Calculated properties

3C-SiC (space group F-43m), interstitial Si, 3C polytype, charge +3, spin 1/2, about C3v symmetry, nucleus: C with 4 Si at 1.82 to 1.90 Å, 3.65 Å from the atom with the most spin, mean of 3 alike | r²SCAN on HSE06 geometries (remark: the cell is far too small for this state; in a test radical the isotropic part was over 25% off the all-electron value) | isotropic ¹³C hyperfine coupling constant: 29.7 MHz | anisotropic ¹³C HFC A_aniso (A∥ = A_iso + 2A_aniso): 0.06 MHz
diamond (carbon), substitutional gold atom, charge +1, spin 1, about C3v symmetry, nucleus: C with 4 C at 1.52 to 1.55 Å, 3.94 Å from the atom with the most spin, mean of 6 alike | r²SCAN on HSE06 geometries (remark: in a test radical the isotropic part was over 25% off the all-electron value) | isotropic ¹³C hyperfine coupling constant: 18.2 MHz | anisotropic ¹³C HFC A_aniso (A∥ = A_iso + 2A_aniso): 2.33 MHz